DFT results

formula & symmetry & system & functional & remark & result \\
\hline
4H-carborundum & P6$_3$mc & Mn dopant on a Si site, 4H polytype, Si(h) site, q = -2, S = 5/2, ~C_3v & DD-PBE0 on HSE06 geometries & - & summed spin population Σρ(C) 0.40 electrons; summed spin population Σρ(Mn) 4.24 electrons; summed spin population Σρ(Si) 0.36 electrons \\
otherwise Cl-covered Si(001) with a (2×1) reconstruction & - & reaction SiH2(g) → SiH2* (addition to dangling bonds; the Si atom bridges the two sites) at the two atoms of one dimer (bare Ge and bare Ge), in-plane supercell area 2.36 nm² & r2SCAN+rVV10 & this method missed its lab check on barriers; no saddle was found & activation energy relative to the initial point of the path 0.00 eV \\
H interstitial in amorphous Ga-Zn-O (Ga:Zn = 1:5) & - & - & r²SCAN & a learned potential made the glass; not checked against measurements; leaves out levels buried in the valence band; some of its traps are shallow in r2SCAN, and may ionise in a larger cell & standard deviation over sites of the filled Kohn-Sham defect level (charge -1, as a hydroxyl beside two trapped electrons) 0.33 eV \\
aqueous conversion of [Pb(NH2OH)2(H2O)4]²⁺ (octahedral, singlet, ligand bound by 1 O on N and 1 amine N, protonated at O on N and amine N) to [Pb(NH2OH)2(H2O)3]²⁺ (square pyramidal, singlet, ligand bound by 1 O on N and 1 amine N, protonated at O on N and amine N) & - & balanced by liquid water; ligand, in any protonation state: hydroxylamine & ωB97M-V/SMD//B3LYP-D4 with 12 explicit outer waters and a learned potential's vibrations & not checked against measurements; unsure by about 10 kJ/mol & ΔG° at 25 °C 18.0 kJ mol⁻¹ \\
gas-phase reaction SiH3F → SiH2 + HF & - & - & CCSD(T)//PBE0-D3(BJ) & not checked against measurements & ΔH^‡(298 K), single step 372.1 kJ mol⁻¹ \\
fluorite calcium difluoride & - & defect pair of H in an interstitial position and a missing Ca atom, charge -1, atom: F with 1 H at 1.11 Å, 1 F at 2.26 Å and 3 Ca at 2.48 to 2.53 Å, 1.1 Å from the defect & PBEsol ΔSCF on r2SCAN geometries & such values missed their lab check, which had only other elements & ΔBE(F 1s) vs. defect-free bulk 1.13 eV \\
the aqueous reaction HBr + Si(OH)3(OAl(OH)2(H2O)) → Si(OH)4 + AlBr(OH)2(H2O) & - & undissociated molecules at 1 mol/L in pure water, no explicit solvent & PBE0-D3(BJ)/SMD//B3LYP-D4 & checked against only a few measurements & Gibbs free energy change for the reaction at 25 °C -23.7 kJ mol⁻¹ \\
amorphous HfO$_2$ with 6.7 OH per 100 Å² of surface & - & reaction O-H* + HfCl4 → O-HfCl3* + HCl at a full inhibitor layer of bis(dimethylamino)dimethylsilane (bound by SiMe2(NMe2)2 + H* → SiC4H12N* + C2H7N; 1.7 per nm²), less one molecule per cell,, in-plane cell area 1.19 nm² & rev-vdW-DF2//r2SCAN+rVV10 & not checked against measurements; from a constrained structure, not a true saddle; one patch of a glass that a learned potential made; the true top may be higher & transition-state energy referenced to the reactants at infinite separation -1.07 eV; energy barrier with respect to the adsorbed state 0.71 eV; transition-state destabilization by the inhibitor (positive if raised), inhibited minus uninhibited surface at their respective best sites 0.25 eV \\
surface decomposition of CH$_2$CH* to CH$_2$C* + H* on the Si termination of TiSi$_2$(111) in the C54 phase & - & - & r2SCAN+rVV10//rev-vdW-DF2 & the same calculation in rev-vdW-DF2 missed its lab check & activation energy (E$_a$) relative to the adsorbed reactant state 1.33 eV \\
the reaction Rh(acac)* + H* → Rh* + Hacac* on Rh(111) & - & Hacac: acetylacetone (enol), acac: acetylacetonate & harmonic transition-state theory on r2SCAN+rVV10//rev-vdW-DF2 & the same calculation in rev-vdW-DF2 missed its lab check on barriers; the saddle is only one stage's, and another may be higher; DFT didn't follow the whole path; the slab's lower magnetic state isn't used & log10 of the site-normalized forward rate constant in s⁻¹ at unit coverages, 200 °C 0.0; log10 of the site-normalized forward rate constant in s⁻¹ at unit coverages, 300 °C 2.3; log10 of the site-normalized forward rate constant in s⁻¹ at unit coverages, 400 °C 3.8; log10 of the reverse rate coefficient in s⁻¹ per surface site at 300 °C, for unit coverages of the reacting species 6.9 \\
organosilicate glass (SiCOH) with CH3/Si = 2/3 (Si$_{27}$C$_{18}$O$_{45}$H$_{54}$ model) & - & reaction Si-CH3 + NH3 → Si-NH2 + CH4 of one molecule with one Si-CH3 bond, one bond selected for low E$_{TS}$, r = 1.83 Å, θ(Si–C–X) = 110°/110°/113°, nearest neighbors of attacked Si: 3 O and 1 C, of leaving C: 3 H and 1 Si & r2SCAN on r2SCAN+rVV10 geometries & not checked against measurements; the glass is a bond-switching model & initial-state energy (molecule next to the bond) referenced to the free gas and the bare glass 0.53 eV \\
diamond cubic Si & Fd-3m & In on Si's site next to In on Si's site, charge 0 & r²SCAN & such values missed their lab check; one k-point can split like atoms by about 0.3 eV; the frozen core may make Si's shifts 10 to 20% too large & initial-state chemical shift of the Si 2p binding energy with respect to the defect-free host, averaged over 4 atoms located 3.1 Å from the center of the defect -0.23 eV; initial-state chemical shift of the Si 2p binding energy with respect to the defect-free host, averaged over 2 atoms located 3.2 Å from the center of the defect -0.27 eV; initial-state chemical shift of the Si 2p binding energy with respect to the defect-free host, averaged over 2 atoms located 4.1 Å from the center of the defect -0.05 eV; initial-state chemical shift of the Si 2p binding energy with respect to the defect-free host, averaged over 6 atoms located 4.9 Å from the center of the defect 0.10 eV \\
layered hexagonal GaN (layers constrained to be planar) with 33.3% of the cations replaced by Sc atoms that fill adjacent basal planes one after another & - & unstrained Ga$_{32}$Sc$_{16}$N$_{48}$ supercell & r2SCAN+rVV10 & - & a-axis lattice parameter 3.485 Å; c-axis lattice constant 4.447 Å \\
single gas-phase pair of neutral Sc and Ru atoms & - & lowest-lying state found, measured from the free-atom dissociation limit & scalar-relativistic CCSD(T) & not checked against measurements & pair interaction energy at an interatomic distance of 0.3 Å 6410.0 eV; pair interaction energy at an interatomic distance of 0.35 Å 4316.4 eV; pair interaction energy at an interatomic distance of 0.4 Å 3000.9 eV; pair interaction energy at an interatomic distance of 0.45 Å 2159.0 eV; pair interaction energy at an interatomic distance of 0.5 Å 1590.5 eV; pair interaction energy at an interatomic distance of 0.6 Å 910.4 eV \\
an N vacancy near the interface of pseudomorphic Al0.25Ga0.75N on GaN(0001) & - & 3.6 Å into the GaN from interface 2, the N face, (000-1), of GaN against Al0.25Ga0.75N, at a site bonded to 4 Ga & HISS & one site in one model; the same calculation in HSE06 missed its lab check & effective Hubbard correlation energy U of the defect at charge +2 -0.08 eV; effective Hubbard correlation energy U of the defect at charge +1 2.73 eV; effective Hubbard correlation energy U of the defect at charge 0 0.06 eV \\
reaction Hdmap* → dmap* + H* on Si-terminated NiSi2(111) & - & Hdmap: 1-dimethylamino-2-propanol, dmap: 1-dimethylamino-2-propoxide & rev-vdW-DF2 & this method missed its lab check & activation energy (E$_a$) relative to the adsorbed reactant state 0.51 eV; transition-state energy relative to the gas-phase reactant -0.55 eV \\
amorphous In-Ga-Zn-O (In:Ga:Zn = 3:1:1) & - & O atom (bonded to 1 In, 2 Ga and 1 Zn; to 2 Ga and 1 Zn without the defect; 3.06 Å from the defect) at an O vacancy (charge 0; the missing O was bonded to 2 In and 1 Ga; nearest metals Ga at 1.6 Å, In at 1.9 Å, In at 2.6 Å, In at 3.5 Å and In at 3.7 Å) & LAK on r2SCAN geometries & such values missed their lab check; a learned potential made the glass; it may ionize in a larger cell; the sign means little, as η is near 1 & C_Q (e²qQ/h) of ¹⁷O 2.78 MHz \\
gas-phase reaction Ge(OAc)2 → Ge(OAc) + OAc & - & - & r2SCAN-D4//PBE0-D3(BJ) & not checked against measurements & bond dissociation enthalpy (BDE) at 298 K 373.3 kJ mol⁻¹ \\
the gas-phase dissociation Rh(iPr-amd)⁺ → Rh + iPr-amd⁺ (rearranged) & - & iPr-amd: N,N'-diisopropylacetamidinato & ωB97M-V//ωB97X-D3(BJ) & not checked against measurements; a ground state's spin is unsure; an atom's spin-orbit lowering may be too small & D(0 K) 2.53 eV \\
Σ43 (761)[-111] symmetric tilt grain boundary in fcc Cu & - & - & RPBE & not checked against measurements & work of separation, W$_{sep}$ 2.13 J m-2 \\
polar dissociation of an isolated GaCl$_2$(NH$_2$) molecule to GaCl(NH$_2$)⁺ and Cl⁻ by electron impact & - & - & CCSD(T)//ωB97X-D3(BJ) & not checked against measurements & thermochemical onset at 0 K 8.31 eV \\
single gas-phase pair of neutral Na and Fe atoms & - & lowest electronic state found, head-on collision, vs. center-of-mass energy & scalar-relativistic MP2 & not checked against measurements & minimum approach distance at an energy of 1000 eV 0.4151 Å; minimum approach distance at an energy of 3000 eV 0.2696 Å \\
gas-phase dissociative electron attachment e⁻ + BCl(NEtMe) → B(NEtMe) + Cl⁻ & - & - & r2SCAN-D4//ωB97X-D3(BJ) & not checked against measurements & thermochemical onset at 0 K 0.57 eV \\
Mo-O scission by HOAc (aqueous, MoO$_3$ modeled as the cluster MoO$_2$(OH)-OMoO$_2$OH) & - & 3 additional explicit water molecules, 1 M etchant, pathway in which the metal first binds the incoming group & ωB97M-V/SMD//B3LYP-D4 & this method missed its lab check; includes the metal's uptake of water; the metal may hold too few waters; forms with a further bridge, which can be much lower, were left out & free energy of the pre-reaction complex with respect to the isolated reactants at 25 °C 22.8 kJ mol⁻¹; Gibbs free energy of the first intermediate (bond intact, new non-water ligand on the metal) relative to the separated reactants at 25 °C -10.4 kJ mol⁻¹; relative free energy of TS2 at 25 °C (Mo-O bond formation, separated reactants taken as zero) 36.3 kJ mol⁻¹; G(INT2) − G(separated reactants) at 25 °C (bond intact, new non-aqua ligand on the metal) 11.2 kJ mol⁻¹; G(TS3, H transfer) − G(isolated reactants) at 25 °C 17.8 kJ mol⁻¹; Gibbs free energy of the third intermediate (bond intact, new non-water ligand on the metal) relative to the separated reactants at 25 °C 17.7 kJ mol⁻¹ \\